First-principles data

formula	system	theory	remark	result
clean TiN(100)	MoO2Cl2 adsorbed, 1.16 nm² periodic slab model	transition-state theory on r2SCAN+rVV10	not checked against measurements	activation energy of non-dissociative desorption at 250 °C (Arrhenius) 4.77 eV; log10 of the frequency factor for molecular desorption in s⁻¹ at 250 °C 18.8; base-10 logarithm of the rate constant for desorption of the intact molecule in s⁻¹ at 150 °C -38.0; base-10 logarithm of the rate constant for desorption of the intact molecule in s⁻¹ at 250 °C -27.1; base-10 logarithm of the rate constant for desorption of the intact molecule in s⁻¹ at 350 °C -19.8; base-10 logarithm of the rate constant for desorption of the intact molecule in s⁻¹ at 450 °C -14.5
clean ruthenium (0001) surface	(cyclopentadienyl)tris(dimethylamido)hafnium adsorbed on a full inhibitor layer of benzaldehyde (bound by benzaldehyde → C7H5O* + ½ H2; 2.5 per nm²), less one molecule per cell,, 1.57 nm² periodic slab model	transition-state theory on optB88-vdW//r2SCAN+rVV10	not checked against measurements; with estimated vibrations	activation energy of non-dissociative desorption at 250 °C (Arrhenius) 1.16 eV; base-10 logarithm of the rate constant for desorption of the intact molecule in s⁻¹ at 150 °C 5.2; base-10 logarithm of the rate constant for desorption of the intact molecule in s⁻¹ at 250 °C 7.9; base-10 logarithm of the rate constant for desorption of the intact molecule in s⁻¹ at 350 °C 9.7
a-SiO2 with a surface OH coverage of 4.1 per nm²	Mo(C6H6)2 adsorbed on a full inhibitor layer of bis(dimethylamino)dimethylsilane (bound by SiMe2(NMe2)2 + H* → SiC4H12N* + C2H7N; 2.1 per nm²), less one molecule per cell,, 1.45 nm² periodic slab model	transition-state theory on rev-vdW-DF2//r2SCAN+rVV10	not checked against measurements; a structure isn't fully relaxed; one patch of a glass that a learned potential made; the reference layer relaxed to a lower form; the slab has a lower form; with estimated vibrations	activation energy of non-dissociative desorption at 250 °C (Arrhenius) 0.54 eV; base-10 logarithm of the rate constant for desorption of the intact molecule in s⁻¹ at 150 °C 10.0; base-10 logarithm of the rate constant for desorption of the intact molecule in s⁻¹ at 250 °C 11.2; base-10 logarithm of the rate constant for desorption of the intact molecule in s⁻¹ at 350 °C 12.0
a-HfO2 with a surface OH coverage of 6.7 per nm²	trimethylindium adsorbed, 1.19 nm² periodic slab model	transition-state theory on ωB97M-V//r2SCAN+rVV10	not checked against measurements; one patch of a glass that a learned potential made	activation energy of non-dissociative desorption at 250 °C (Arrhenius) 1.15 eV; base-10 logarithm of the rate constant for desorption of the intact molecule in s⁻¹ at 150 °C 4.5; base-10 logarithm of the rate constant for desorption of the intact molecule in s⁻¹ at 250 °C 7.2; base-10 logarithm of the rate constant for desorption of the intact molecule in s⁻¹ at 350 °C 8.9; base-10 logarithm of the rate constant for desorption of the intact molecule in s⁻¹ at 450 °C 10.2
a-Al2O3 with a surface OH coverage of 7.2 per nm²	HfCl4 adsorbed, 1.11 nm² periodic slab model	transition-state theory on rev-vdW-DF2//r2SCAN+rVV10	not checked against measurements; includes a surface proton's move; one patch of a glass that a learned potential made; the slab has a lower form	activation energy of non-dissociative desorption at 250 °C (Arrhenius) 2.01 eV; base-10 logarithm of the rate constant for desorption of the intact molecule in s⁻¹ at 150 °C -5.6; base-10 logarithm of the rate constant for desorption of the intact molecule in s⁻¹ at 250 °C -1.0; base-10 logarithm of the rate constant for desorption of the intact molecule in s⁻¹ at 350 °C 2.0; base-10 logarithm of the rate constant for desorption of the intact molecule in s⁻¹ at 450 °C 4.2
a-Si3N4 with 4.3 NH2/nm² and 4.3 NH/nm²	SiH2I2 adsorbed, 1.16 nm² periodic slab model	transition-state theory on ωB97M-V//r2SCAN+rVV10	not checked against measurements; one patch of a glass that a learned potential made; the adsorbed molecule has a nearly broken bond; the slab has a lower form	activation energy of non-dissociative desorption at 250 °C (Arrhenius) 1.00 eV; base-10 logarithm of the rate constant for desorption of the intact molecule in s⁻¹ at 150 °C 5.8; base-10 logarithm of the rate constant for desorption of the intact molecule in s⁻¹ at 250 °C 8.1; base-10 logarithm of the rate constant for desorption of the intact molecule in s⁻¹ at 350 °C 9.6; base-10 logarithm of the rate constant for desorption of the intact molecule in s⁻¹ at 450 °C 10.7
amorphous MoO3 with 4.1 OH/nm² (model of the native oxide on Mo)	HfCl4 adsorbed on a full inhibitor layer of butylphosphonic acid (bound by BuPO3H2 + OH* → PC4H10O3* + H2O; 3.4 per nm²), less one molecule per cell,, 1.46 nm² periodic slab model	transition-state theory on r2SCAN+rVV10	not checked against measurements; one patch of a glass that a learned potential made; the reference layer relaxed to a lower form; with estimated vibrations	activation energy of non-dissociative desorption at 250 °C (Arrhenius) 1.39 eV; log10 of the frequency factor for molecular desorption in s⁻¹ at 250 °C 17.8; base-10 logarithm of the rate constant for desorption of the intact molecule in s⁻¹ at 150 °C 1.2; base-10 logarithm of the rate constant for desorption of the intact molecule in s⁻¹ at 250 °C 4.4; base-10 logarithm of the rate constant for desorption of the intact molecule in s⁻¹ at 350 °C 6.5
clean copper (111) surface	HfCl4 adsorbed on a full inhibitor layer of 1,3-dimethylimidazol-2-ylidene (bound by IMe → C5H7N2* + ½ H2; 3.4 per nm²), less one molecule per cell,, 1.48 nm² periodic slab model	transition-state theory on optB88-vdW//r2SCAN+rVV10	not checked against measurements; with estimated vibrations	activation energy of non-dissociative desorption at 250 °C (Arrhenius) 0.80 eV; base-10 logarithm of the rate constant for desorption of the intact molecule in s⁻¹ at 150 °C 7.2; base-10 logarithm of the rate constant for desorption of the intact molecule in s⁻¹ at 250 °C 9.1; base-10 logarithm of the rate constant for desorption of the intact molecule in s⁻¹ at 350 °C 10.3
clean tungsten (110) surface	tetrakis(dimethylamido)hafnium adsorbed on a full inhibitor layer of CF3COOH (bound by CF3COOH → C2OF3* + O* + ½ H2; 3.4 per nm²), less one molecule per cell,, 1.48 nm² periodic slab model	transition-state theory on rev-vdW-DF2//r2SCAN+rVV10	not checked against measurements; the adsorbed precursor is ionized, so this holds only at about one per cell; with estimated vibrations	activation energy of non-dissociative desorption at 250 °C (Arrhenius) 1.15 eV; base-10 logarithm of the rate constant for desorption of the intact molecule in s⁻¹ at 150 °C 5.3; base-10 logarithm of the rate constant for desorption of the intact molecule in s⁻¹ at 250 °C 8.0; base-10 logarithm of the rate constant for desorption of the intact molecule in s⁻¹ at 350 °C 9.7
wurtzite CoO(0001) with 5.7 bridging OH per nm² (a model of cobalt's native oxide)	tetraisopropoxohafnium adsorbed, 1.40 nm² cell	transition-state theory on HSE06-D3(BJ)//r2SCAN+rVV10	not checked against measurements; includes a rearrangement of the surface	activation energy of non-dissociative desorption at 250 °C (Arrhenius) 2.74 eV; base-10 logarithm of the rate constant for desorption of the intact molecule in s⁻¹ at 150 °C -10.3; base-10 logarithm of the rate constant for desorption of the intact molecule in s⁻¹ at 250 °C -4.1; base-10 logarithm of the rate constant for desorption of the intact molecule in s⁻¹ at 350 °C 0.2; base-10 logarithm of the rate constant for desorption of the intact molecule in s⁻¹ at 450 °C 3.2
Cu2O(100) with 5.6 bridging OH per nm² (a model of copper's native oxide)	(cyclopentadienyl)trimethoxohafnium adsorbed, 1.43 nm² cell	transition-state theory on r2SCAN+rVV10	not checked against measurements	activation energy of non-dissociative desorption at 250 °C (Arrhenius) 1.28 eV; log10 of the frequency factor for molecular desorption in s⁻¹ at 250 °C 21.6; base-10 logarithm of the rate constant for desorption of the intact molecule in s⁻¹ at 150 °C 6.3; base-10 logarithm of the rate constant for desorption of the intact molecule in s⁻¹ at 250 °C 9.3; base-10 logarithm of the rate constant for desorption of the intact molecule in s⁻¹ at 350 °C 11.2; base-10 logarithm of the rate constant for desorption of the intact molecule in s⁻¹ at 450 °C 12.6
amorphous Ta2O5 with 4.7 OH per nm²	bis(ethylcyclopentadienyl)ruthenium adsorbed, 1.27 nm² cell	transition-state theory on ωB97M-V//r2SCAN+rVV10	not checked against measurements; one patch of a glass that a learned potential made; the slab has a lower form	activation energy of non-dissociative desorption at 250 °C (Arrhenius) 1.36 eV; base-10 logarithm of the rate constant for desorption of the intact molecule in s⁻¹ at 150 °C 1.5; base-10 logarithm of the rate constant for desorption of the intact molecule in s⁻¹ at 250 °C 4.6; base-10 logarithm of the rate constant for desorption of the intact molecule in s⁻¹ at 350 °C 6.7; base-10 logarithm of the rate constant for desorption of the intact molecule in s⁻¹ at 450 °C 8.2